DFT results

When the (22$\bar{1}$) Na$_2$LaSbS$_4$ surface (C2, No. 5) is calculated with r2SCAN+rVV10, the surface energy is 0.5 J/m².

We ran r2SCAN+rVV10 on the (113) SbTe$_4$ surface (C2/m, No. 12) and found that its surface energy is 0.3 J/m².